Simulation summary

DFT (r2SCAN) predicts that Al2RuTi (F-43m) has a volume of 14.3 Å³ per atom.